monoclinic Ge2N2O [C2/m] was studied in GGA-PBE, where its calculated energy gap equals 0.55 eV. Within SevenNet-0 (machine-learned potential), LaThW2B8 [Amm2] (-0.75% biaxial strain in the (001) plane) is found to have an average volume per atom of 11.4 Å3/atom. A freestanding sheet of GaSb was studied in LDA (VWN), where its mean density of states in a window of roughly ±0.2 eV centred on EF equals 0.412 states/eV per atom. Within GGA-PBE, L21-AlNi2Ti is found to have an average volume per atom of 12.8 Å3/atom.